First-principles data

Q: What does vdW-DF-cx give for the (100) face of CuSbSe (Pmn21, orthorhombic) (film 9.6 angstroms in thickness)?
A: The electron work function is 4.59 eV.